Compound & System & Method & Remark & Hf 4f7/2 core-level shift with respect to the substrate line [eV] \\
\hline
bare monoclinic HfO2(001) & surface Hf atom (bonded to 4 O, and to O and F of the adsorbate; 0.8 Å below the adsorbate-free surface's top heavy atom) beside intact adsorbed hexafluoroacetylacetone (enol), coverage 0.95 per nm² & PBEsol ΔSCF on r2SCAN+rVV10 geometries & its lab check passed, but had no case like this; the surface is metastable, as it has a lower form; at best metastable, as a reacted form is lower; a bond of the surface opens; less sure for a transition metal in a compound & 0.32 \\